monoclinic Cu2ZnSiSe3S [No. 8]
functional: r2SCAN meta-GGA
net spin moment: 0.00 μ_B/atom

monoclinic Bi5S7 (bismuth sulfide) [No. 12]
functional: r2SCAN meta-GGA
net spin moment: 0.00 μ_B/atom

hexagonal BaTcO3
functional: r2SCAN+rVV10
net spin moment: 0.00 μ_B/atom

monoclinic BeGa2O4 (beryllium gallium oxide) [No. 11]
functional: r2SCAN meta-GGA
net spin moment: 0.00 μ_B/atom

orthorhombic Ti-Ag-Au compound TiAg20Au15 [No. 25]
functional: r2SCAN meta-GGA
remark: the magnetic order is undecided
net spin moment: 0.05 μ_B/atom

Be2GeSiN4 [I-4]
functional: r2SCAN meta-GGA
net spin moment: 0.00 μ_B/atom

TiV [P21/m]
functional: r2SCAN meta-GGA
net spin moment: 0.00 μ_B/atom

triclinic CuGa11Se30 (copper gallium selenide) [No. 1]
functional: r2SCAN+rVV10
net spin moment: 0.00 μ_B/atom

cubic CaNb31N32 (calcium niobium nitride) [No. 221]
functional: r2SCAN meta-GGA
net spin moment: 0.00 μ_B/atom

L12 AgAu3
functional: r2SCAN meta-GGA
net spin moment: 0.00 μ_B/atom

Co4Zn [I4/m]
functional: r2SCAN meta-GGA
net spin moment: 1.39 μ_B/atom

Ti2V4O9 [P-3c1]
functional: r2SCAN+U+rVV10
net spin moment: 0.00 μ_B/atom

tetragonal FeCd3In8Sn4As16 [No. 119]
functional: r2SCAN+rVV10
net spin moment: 0.00 μ_B/atom

4Hc-tantalum(IV) selenide
functional: vdW-DF-cx
net spin moment: 0.00 μ_B/atom

trigonal AuGeTe [No. 164]
functional: r2SCAN+D4
net spin moment: 0.00 μ_B/atom

tetragonal Cu-Ag compound Cu3Ag [No. 129]
functional: r2SCAN meta-GGA
net spin moment: 0.00 μ_B/atom